crystal, space group, system, functional, remark, result
SrAgAuSnS₄, C2, -, r²SCAN, -, average nearest-neighbor distance around Ag (CN = 2) 2.455 Å
TiIrGe, P6̄m2, "Va(Ti)⁰ center, 36-atom simulation cell", PBEsol, "doubtful: the average over energy may be far from the value at the Fermi level itself, and can even change the other way", DOS within ~0.4 eV of E_F 0.653 states/eV per atom
ordered Cd₀.₂₅Zn₀.₇₅O, Pmn2₁, "Ag(Cd) center, substituted fraction x = 1/4", r²SCAN+D3(BJ)-ATM, -, cell spin magnetic moment 0.999 μ_B; maximum local spin moment 0.264 μ_B
Ir2SnPb7, Cm, -, r²SCAN, -, V/N 26.4 Å^3/atom
CoAl₅, P3̄m1, "(101̄0) surface, 12.1 Å thick layer", HSE06, -, net magnetization 0.19 μB/atom
SrPtAl₂Si, I4mm, -, PBEsol, without LO-TO splitting, highest optical phonon frequency at Γ 346 cm⁻¹
Fe₇Ir, I4/mmm, -, MACE-MPA-0 (machine-learned potential), -, heat of formation -0.02 eV atom⁻¹
Ta₃MnSe₈, Imm2, "Bi(Se) center (site 4 of 4), substituted fraction x = 1/16", PBEsol, not the ground state; doubtful: it includes the strain energy of another functional's geometry, energy of substitution 1.08 eV
GdS₂, P2₁/c, "(001) surface, 3.9 Å thick layer", PBEsol+SOC, -, CBM depth below vacuum 4.57 eV
Y₅InAl₂, Fmmm, -, LDA, -, DOS within ~0.4 eV of E_F 1.197 states/eV per atom
RuIrCo₄, Amm2, "(010) surface, 7.8 Å thick layer", r²SCAN, -, vacuum work function 4.44 eV
Zr4NbGa3, I4/mcm, "(101) surface, 9.4 Å film", HSE06, -, DOS within ~0.2 eV of E_F 0.700 states/eV per atom
ordered PtS₀.₅SeTe₀.₅, P2₁, "isolated sheet, layer number N = 1", rev-vdW-DF2, doubtful, CBM depth below vacuum 4.14 eV
SnGe₁₁, R3, "N(Ge) center (site 2 of 7), substituted fraction x = 1/44", HISS, -, DOS within ~0.4 eV of E_F 0.061 states/eV per atom
LaPt2Ni3, P6/mmm, -, PBEsol, -, polycrystalline P-wave velocity 4.623 km/s; transverse elastic wave velocity in the polycrystal 2.381 km/s; Debye temperature derived from elastic moduli 316.6 K
Sr₄TiCoO₈, Cmmm, -, SOGGA, -, maximum local spin moment 0.700 μ_B
Rb₂NaZrOF₅, I4mm, "(100) surface, 6.1 Å thick layer", HSE06, -, ionisation energy 7.21 eV
Sc3Cu3SiGe2, P31m, -, mBEEF, -, DOS within ~0.4 eV of E_F 0.208 states/eV per atom
CaYZn10, Pmmm, "Li substituting for Zn (site 2 of 5), 1 in 20", PBEsol, -, DOS within ~0.4 eV of E_F 0.333 states/eV per atom
hcp Ni, P63/mmc, "Al substituting for Ni, 1 in 36", r²SCAN, -, DOS within ~0.4 eV of E_F 1.366 states/eV per atom; spin polarization around the Fermi energy -75.40 %; maximum local spin moment 0.733 μ_B
Cs₂Ge₃Te₅, C2/m, "(010) surface, 4.3 Å thick layer", HISS, -, ionisation energy 4.71 eV
LaYBi, P4/nmm, "(100) surface, 6.9 Å thick layer", LDA, -, vacuum work function 3.33 eV
211 MAX phase Ti₂AlC, -, "W(Al) center, substituted fraction x = 1/8", PBEsol, -, energy of substitution 2.56 eV
PdF₄, Fdd2, "(100) surface, 13.8 Å thick layer", r²SCAN, -, ionisation energy 8.97 eV
Fe₃PtPd₂, Pmmm, "(110) surface, 4.3 Å thick layer", HSE06, -, theoretical energy band gap 0.00 eV
RhCu₅, -, "(010) surface slab, approximately 7 Å thick, with Ag on the outermost Cu sites", PBEsol, -, DOS within ~0.2 eV of E_F 0.525 states/eV per atom
Pd₂Au₃CuSn₆, P3̄m1, "(101̄0) surface, 7.2 Å thick layer", r²SCAN+SOC, -, DOS within ~0.2 eV of E_F 0.475 states/eV per atom
Sc2IrAl, P4/mmm, -, LDA, -, DOS within ~0.2 eV of E_F 0.510 states/eV per atom; mean carrier speed at the Fermi energy 4.647 10⁵ m/s
Pd₃Pt₃CoAl₂, Cm, -, EAM (force field), doubtful: it relaxed to a cell whose proportions differ from the given one's by over 8%, Hill shear modulus 61.47 GPa; Hill Young's modulus E_H 168.3 GPa; highest Γ-point phonon frequency of the simulation cell 302.9 cm⁻¹; Poisson's ratio (Hill) 0.369; polycrystalline P-wave velocity 4.789 km/s; transverse elastic wave velocity in the polycrystal 2.180 km/s
TiAs, P2₁3, "(001) surface, 10.0 Å thick layer", HSE06, doubtful: it includes the strain energy of another functional's geometry, specific surface energy 1.22 J/m²
Co2NiCu, R3m, -, PBEsol, -, theoretical energy band gap 0.00 eV
MnNi₂, I4₁/amd, "(001) surface, 10.8 Å thick layer", r²SCAN, -, net magnetization 1.71 μB/atom